Computed values

Within r2SCAN with HSE06 band edges, crystalline Nb3HfC4 on amorphous Al2O3 with 4.5 O/nm² between them (remark: a learned potential made the glass; doubtful) is found to have a hole barrier height of 4.096 eV.
the Al2O3/crystalline Nb3Tc interface, with 7 O/nm² at the interface was studied in r2SCAN with HSE06 band edges (remark: a learned potential made the glass; doubtful), where its hole barrier height equals 3.837 eV.
the 4H-SiC–LaO1.09N0.27 interface was studied in r2SCAN with hybrid band edges (remark: a learned potential made the glass), where its band offset VBM(semiconductor) − VBM(insulator) equals 0.60 eV.
Within r2SCAN with HSE06 band edges, the ZrO2/crystalline Ti interface, with 2 O/nm² at the interface (remark: a learned potential made the glass; doubtful) is found to have a hole barrier height of 4.11 eV.